formula; space group; case; method; remark; result
AlCl3 adsorbed on hydroxylated α-Al2O3(0001), with 15.3 bridging OH per nm²; -; coverage 0.73 per nm², intact; RPA@PBEsol//r²SCAN+rVV10; "not checked against measurements; counts from the monomer, though the vapour can be largely dimers"; adsorption energy (negative if bound) -2.24 eV
InGaZnO4; P2/m; pair made of a fluorine interstitial and a fluorine interstitial, Ga/Zn row ordering, q = -1, S = 1/2, near-Cs symmetry; DD-PBE0 on HSE06 geometries; this charge is never the stable one; "total spin-up minus spin-down population of the F atoms 0.00 electrons; total spin-up minus spin-down population of the Ga atoms -0.01 electrons; total spin-up minus spin-down population of the In atoms 0.00 electrons; total spin-up minus spin-down population of the O atoms 1.00 electrons; total spin-up minus spin-down population of the Zn atoms 0.01 electrons"
bare Co(0001); -; ordered monolayer of the carboxylic acid C13H26O2 (R-COOH → RCOO* + ½ H2, R = dodecyl), 5.44 molecules per nm², 2 per cell; BEEF-vdW on rev-vdW-DF2 geometries; "not checked against measurements; uncertain by about 0.2 μB"; spin moment of the ferromagnetic slab after coating minus that before 0.0 μB per molecule
amorphous oxide with a metal composition of In:Ga:Zn = 10:1:1; -; quenched, defect-free, sample ID 3; HSE06 ΔSCF on r²SCAN geometries; "such values missed their lab check; a learned potential made the glass"; "shift in the average binding-energy separation (O 1s minus In 3d) with respect to crystalline In2O3 -0.08 eV; average O 1s − Ga 2p core-level binding energy difference minus that of crystalline β-Ga2O3 -0.32 eV; shift in the average binding-energy separation (O 1s minus Zn 2p) with respect to crystalline ZnO -0.29 eV"
H/Si(110) surface, H-covered everywhere but the reaction site; -; reaction SiH2Cl2(g) → SiHCl2* + H* (dissociative adsorption) at two top atoms that surface each other across a trough (bare Si and bare Si), surface cell area 1.25 nm²; transition-state theory on RPBE//r²SCAN+rVV10; "r2SCAN+rVV10 missed its lab check on barriers; a barrierless path may exist"; "base-10 logarithm of the per-site rate (s⁻¹, per free site) of barrier crossing from the gas at 1 Torr and 400 °C -1.7; base-10 logarithm of the per-site rate (s⁻¹, per free site) of barrier crossing from the gas at 1 Torr and 600 °C -0.8; base-10 logarithm of the per-site rate (s⁻¹, per free site) of barrier crossing from the gas at 1 Torr and 800 °C -0.2; base-10 logarithm of the per-site rate (s⁻¹, per free site) of barrier crossing from the gas at 1 Torr and 1000 °C 0.2"
the reaction Mo((CH3)3CN)2(N(CH3)2)2* → Mo(CH3C(CH2)(CH3)N)((CH3)3CN)(N(CH3)2)2* + H* on Mo(110) precovered with 11.4 Si per nm²; -; 1.75 nm² cell; harmonic transition-state theory on rev-vdW-DF2; "this method missed its lab check on clean surfaces' barriers; may be too fast, as any rise to the separated fragments isn't counted"; log10 of the reactive sticking probability at 300 °C -1.4
gas-phase electron-impact dissociative ionization e + TaClBr2 → TaBr2⁺ + Cl + 2e; -; -; PBE0-D3(BJ)//ωB97X-D3(BJ); "not checked against measurements; a ground state's spin is unsure"; thermochemical threshold Eth(0 K) 12.31 eV
ClF3 adsorbed on bare monoclinic HfO2(-111); -; coverage 0.76 per nm², reacted: split into FCl (on O) and 2 × F (on Hf), 2 Cl-F bonds opened; RPBE-D3//r²SCAN+rVV10; "not checked against measurements; other products may be lower"; energy of reactive adsorption from the gas phase, negative for exothermic adsorption -3.14 eV
an As dangling bond (backed by one Al, one Ga and one In) with S in place of the As near the interface of Al2O3 on As-terminated In0.5Ga0.5As(001); -; 0.8 Å into the In0.5Ga0.5As from interface 2, the lower As-terminated (001) face of In0.5Ga0.5As against Al2O3; HISS; "one site in one model; the defect moves or rebonds away from this site; not checked against measurements"; passivation reaction energy (negative if exothermic) exchanging atoms with orthorhombic S8 and grey As (Fermi level at mid-gap of In0.5Ga0.5As) -1.03 eV
AlCl3 adsorbed on the clean TaC(100) surface; -; not dissociated, surface concentration 0.78E14 cm-2; r²SCAN+rVV10; -; "shortest Cl-Ta bond length between adsorbate and surface 2.67 Å; shortest Al-C bond length between adsorbate and surface 1.96 Å; largest-magnitude change in Al-Cl bond length on adsorption (signed) 0.127 Å"
atomic Cl adsorbed on Al/Rh-terminated RhAl(110); -; -; detailed balance with unit sticking on rev-vdW-DF2; this method missed its lab check on binding energies; "log10 k_des (s⁻¹) at 200 °C -23.1; log10 k_des (s⁻¹) at 300 °C -16.6; log10 k_des (s⁻¹) at 400 °C -12.0"
AsH3/(2×2)-O/Ir(111) with a quarter monolayer of fcc-site O; -; not dissociated, surface concentration 0.98E14 cm-2; RPBE; -; shortest As-Ir bond length between adsorbate and surface 2.43 Å
gaseous CF3CHO⁻; -; doublet, anion of: trifluoroacetaldehyde; ωB97X-D3(BJ); -; "maximum Hirshfeld spin population ρs(F) 0.04; Hirshfeld spin population on the C atom not bonded to H 0.11; Hirshfeld ρs(CH group) 0.44; unpaired spin population on oxygen from Hirshfeld analysis 0.37"
gaseous Ru(C2H4)(CO); -; name: carbonyl(ethylene)ruthenium; B2GP-PLYP-D3(BJ)//ωB97X-D3(BJ); "not checked against measurements; a ground state's spin is unsure; spin-contaminated"; adiabatic electron affinity (AEA) 1.12 eV
CH3N(CH3)CH2CH adsorbed on Si-terminated CoSi2(111); -; -; rev-vdW-DF2; -; "Bader charge on the adsorbate (net) -0.95 e; adsorbate-induced work function change, one adsorbate per 1.12 nm² -1.19 eV; harmonic ν_max of the adsorbate 3046 1/cm"
gaseous AlH3(SMe2); -; name: (dimethyl sulfide)trihydridoaluminium; ωB97X-D3(BJ); -; zero-point energy correction 2.683 eV
rutile TiO2; -; (111) film strained 50% of the way to the lattice of SnO2, space group Cc, the ideal rutile cell's axes a ≤ b; PBEsol on r²SCAN+rVV10 geometries; this method missed its lab check; "high-frequency dielectric constant along a 6.98; electronic dielectric constant ε∞ along b 6.98; optical dielectric constant along the c axis 8.62"
GaN; F-43m; slip by 1/2[110] on the (001) plane, cut between adjacent atomic planes with a spacing of 1.12 Å; LDA on r²SCAN geometries; not checked against measurements; unstable SFE with out-of-plane relaxation only 4911 mJ/m²
a shorted capacitor of wurtzite Al0.67Sc0.33N (0001) between Mo(110) electrodes; -; 10 cation planes thick, ordered alloy with zigzag chains of the rarer cation, bcc Mo strained to fit the film, abrupt single-domain model; PBEsol with a finer k-mesh on r²SCAN+rVV10 geometries; "the same calculation in r2SCAN+rVV10 missed its lab check; includes any change in the interface's bonding"; ΔφBn on switching P from pointing toward the electrode to pointing away from it -0.36 eV
glassy Ga2O3; -; O atom (neighbours Ga at 1.83 Å (which has 4 O), Ga at 1.92 Å (5 O), Ga at 1.93 Å (4 O)), quenched, defect-free, sample ID 2, 1 eV broadening applied, energy calibrant: measured ZnO peak; LAK with a full core hole on r²SCAN geometries; "such values missed their lab check; a learned potential made the glass"; "rising-edge energy at 0.25 Mb in the O K-edge absorption spectrum 532.80 eV; O K-edge XAS centroid (528–548 eV) 539.09 eV; O K-edge XAS peak position (1st of 4 peaks) 534.2 eV; position of the 2nd of 4 oxygen K-edge absorption peaks 536.8 eV; position of the 3rd of 4 oxygen K-edge X-ray absorption peaks 538.7 eV; O K-edge XANES peak energy (peak 4 of 4) 546.3 eV"
amorphous SiO2 with 4.1 OH per nm²; -; etch step (*O)3Si(OH) + HF(g) + H2O(g) → (*O)2SiF(OH) + *OH + H2O(g) (HF breaking the Si-O back bond, with H2O as the proton's relay), at a site where one Si atom starts bonded to O at 1.59, O at 1.61, O at 1.64, O at 1.65 Å, 1.45 nm² cell; r²SCAN+rVV10; "not checked against measurements; one patch of a glass that a learned potential made; one site of one small amorphous model; the surface is metastable, as it has a lower form"; "combined adsorption energy of the two reactant molecules before reaction (negative = exothermic) -1.41 eV; ΔEr from isolated reactants to desorbed products -1.13 eV; reaction energy ΔE = E(separated products) − E(separated reactants), best site found -1.44 eV; reaction energy before product desorption, relative to the separated reactants -1.92 eV"
Sr in place of Hf paired with a vacancy of O at the 180° domain wall on (010) in polar orthorhombic (Pca21) Hf0.5Zr0.5O2; -; with the tetragonal pattern kept and the polar layers in register, cations ordered in planes that alternate along c, charge 0, defect at (0, 0, 0) and (0.25, -0.25, 0.25) of the non-polar parent's cell, 3-fold O site, one defect per 53 Å² of wall; r²SCAN+rVV10; "not checked against measurements; the defect partly reverses its neighbours; the defect changes its form as the wall passes; a layer can be half reversed, so the wall's places are only nominal; the wall slides freely from some places; a lower form on the path isn't counted"; defect–domain-wall binding energy (positive = attractive) 0.483 eV
AlN(10-10), with one NH2 on each top Al and one H on each top N; -; reaction N-H* + SiH(NMe2)3 → N-SiH(NMe2)2* + HNMe2 (first ligand exchange), 0.93 nm² cell; transition-state theory on ωB97M-V//r²SCAN+rVV10; "r2SCAN+rVV10 missed its lab check on barriers; other bonds change too"; "log k (base 10, s⁻¹) referenced to the adsorbed state, T = 100 °C -6.9; log k (base 10, s⁻¹) referenced to the adsorbed state, T = 200 °C -2.9; log k (base 10, s⁻¹) referenced to the adsorbed state, T = 300 °C -0.3; log k (base 10, s⁻¹) referenced to the adsorbed state, T = 400 °C 1.6"
bare TiN(100); -; reaction Si2Cl6 → Si(SiCl3)Cl2* + Cl*, 1.16 nm² cell, gas at 10 Pa; transition-state theory on optB88-vdW//r²SCAN+rVV10; "r2SCAN+rVV10 missed its lab check on sticking probabilities; a lower path may exist; an unconfirmed saddle; the adsorbed molecule has a nearly broken bond; the product can fall back, so it assumes a further step that takes 1 s; the product is barely a minimum; with estimated vibrations"; "lg(r_net / s⁻¹) per site, competing pathways excluded, T = 150 °C -3.2; lg(r_net / s⁻¹) per site, competing pathways excluded, T = 250 °C -2.7; lg(r_net / s⁻¹) per site, competing pathways excluded, T = 350 °C -2.3; lg(r_net / s⁻¹) per site, competing pathways excluded, T = 450 °C -2.0"
amorphous In-Ga-Zn oxide (In:Ga:Zn = 2:1:1); -; "H atom (neighbours Zn at 1.64 Å (which has 3 O), In at 1.83 Å (5 O); nearest O at 2.67 and 2.83 Å) at interstitial H (charge -1; as H on metal; nearest metals Zn at 1.6 Å, In at 1.8 Å, In at 3.2 Å, In at 3.4 Å and Ga at 3.5 Å)"; DFT (r2SCAN); "such values missed their lab check, which had only other elements; a learned potential made the glass; usually not the lowest form at this charge; includes a lasting rearrangement of the glass"; "²H QCC (C_Q) 0.081 MHz; EFG asymmetry parameter η 0.15"
amorphous gallium zinc oxide with an atomic Ga:Zn ratio of 5:1; -; "O atom (neighbours Ga at 1.84 Å (which has 4 O), Ga at 1.85 Å (3 O), Zn at 2.08 Å (4 O); 2.9 Å from the defect) at an O vacancy (charge +1; the missing O was bonded to 2 Ga and 1 Zn; nearest metals Ga at 1.9 Å, Ga at 2.0 Å, Zn at 2.5 Å, Ga at 3.0 Å and Ga at 3.2 Å)"; LAK on r²SCAN geometries; "not checked against measurements; a learned potential made the glass; this form is never the stable one in HSE06"; "¹⁷O isotropic hyperfine coupling constant -84.0 MHz; ¹⁷O hyperfine tensor eigenvalue closest to zero -64.0 MHz; ¹⁷O hyperfine tensor eigenvalue of second-largest magnitude -65.0 MHz; ¹⁷O hyperfine coupling Azz (largest-magnitude principal value) -121 MHz"
β-phase Si3N4(0001) covered by 6.0 OH and 6.0 NH per nm²; -; reaction O-H* + Mo(C6H6)2 → O-Mo(C6H6)(C6H6·H)*, A = 1.50 nm², P = 10 Pa; transition-state theory on r²SCAN+rVV10; "this method missed its lab check on sticking probabilities; a lower path may exist; the slab has a lower form"; "Arrhenius activation energy Ea with the adsorbed state as initial state, T = 250 °C 1.55 eV; log10 of the frequency factor for reaction of the adsorbed molecule in s⁻¹ at 250 °C 12.6; decadic logarithm of the rate coefficient in s⁻¹ for reaction out of the adsorbed state at 250 °C -2.4; base-10 logarithm of the reverse rate coefficient in s⁻¹ at 250 °C 2.9"
insertion channel of the gas-phase SiCl2 + SiF4 reaction leading to SiCl2FSiF3; -; -; PBE0-D3(BJ)//ωB97X-D3(BJ); -; H(products) − H(reactants) at 298 K -125.7 kJ/mol
wurtzite Al0.917Sc0.042Y0.042N, 180° domain wall, (11-20) wall plane; -; armchair 180° wall, one random site decoration, 240 sites; r²SCAN on r²SCAN+rVV10 geometries; not checked against measurements; "domain wall energy per unit area 240 mJ/m²; average activation energy per unit wall area for moving a flat domain wall by one step 280 mJ/m²"
amorphous oxide with a metal composition of In:Ga:Zn = 3:1:1; -; "O atom (neighbours In at 2.05 Å (which has 5 O), In at 2.11 Å (4 O), In at 2.13 Å (5 O); 3.69 Å from the defect) at an O vacancy holding one H (charge 0; as H on metal; the missing O was bonded to 3 In; nearest metals In at 1.9 Å, In at 2.1 Å, In at 2.5 Å, Zn at 2.6 Å and In at 3.6 Å)"; DFT (r2SCAN); "not checked against measurements; a learned potential made the glass; this form is never the stable one in HSE06"; "¹⁷O isotropic hyperfine coupling constant -25.4 MHz; ¹⁷O hyperfine tensor eigenvalue closest to zero -16.2 MHz; ¹⁷O hyperfine tensor eigenvalue of second-largest magnitude -16.4 MHz; ¹⁷O hyperfine coupling Azz (largest-magnitude principal value) -43.6 MHz"
GaAs(110), with one OH on each top Ga and one H on each top As; -; "O atom (in ClMoO2; bonded to Mo; one of 2 alike) of the adsorbed product of the step O-H* + MoO2Cl2 → O-MoO2Cl* + HCl, coverage 0.74 per nm²"; r²SCAN ΔSCF on r²SCAN+rVV10 geometries; "not checked against measurements; the surface is metastable, as it has a lower form; the product may have lower forms"; initial-state contribution to the O 1s core-level shift relative to O bonded to Mo in gas-phase MoO2Cl2 -1.02 eV
gaseous YCl2I; -; name: dichloroiodoyttrium; B2GP-PLYP-D3(BJ)//ωB97X-D3(BJ); not checked against measurements; "IE_v 9.89 eV; adiabatic ionisation potential (AIP) 9.49 eV; adiabatic electron affinity (AEA) 1.62 eV"